Simulation summary

According to DFT (r2SCAN), Pt3SrB [P4mm] has a formation energy per atom of -0.68 eV per atom.
According to DFT (r2SCAN), SrAuP [P63/mmc] has an average volume per atom of 23.2 A^3/atom.
At the hybrid DFT (HSE06) level, hafnium digermanide [P6/mmm] (remark: doubtful: it includes the strain energy of another functional's geometry) shows a relative energy E_rel (reference: Cmcm structure) of 612.4 meV atom⁻¹.
At the DFT (PBEsol) level, Ni5Pd2Fe2 [C2/m] (-1.5% isotropic strain within the (010) plane) shows an electronic density of states near the Fermi level (within about 0.2 eV) of 0.810 states/eV per atom, an electron spin polarization in an energy window around E_F of -60.69 %, a largest atomic spin magnetic moment of 2.866 μ_B, a strain energy of 3.858 meV atom⁻¹ and an average in-plane normal stress (+ tensile, − compressive) of -3.701 GPa.
At the DFT (LDA) level, PdPt3S8 [R-3m] shows an effective mass of electrons of 0.34 m₀.
According to DFT (PBEsol), Ni5PtFe4Mn2 [Pmm2] has a ρ of 10.09 g/cm3, a mean distance to the closest neighbouring atom of 2.446 Å, an a of 2.532 Å, a unit-cell parameter b of 3.542 Å, a c-axis length of 15.08 Å and an avg. NN distance at the Pt site (12 neighbors) of 2.596 Å.
At the DFT (PBEsol) level, CdAlHg6Ca8 [Cmmm] shows an electronic density of states near the Fermi level (within about 0.4 eV) of 0.589 states/eV per atom.
According to DFT (r2SCAN), Ba2TlO3F [P4/nmm] has an effective mass of electrons of 0.32 m₀.
At the DFT (PBEsol) level, ordered GaP0.5As0.25Sb0.25 [P3m1] (+1.5% isotropic strain within the (0001) plane) shows an average volume per atom of 23.3 A^3/atom.
According to DFT (r2SCAN), 8H-silicon carbide (-0.8% isotropic strain within the (11-20) plane) has an effective mass of electrons of 0.37 m₀. Experiment gives unstrained SiC (6H, P63mc) an electron mass of 0.61 m_e.
According to hybrid DFT (HSE06), NaLiRaSnSe4 [I-4] has a computed smallest direct gap of 3.025 eV and a median of the optical transition energies of 6.431 eV.
According to DFT (LDA), cesium tetrathioarsenate [I-43m] has an average volume per atom of 32.8 A^3/atom.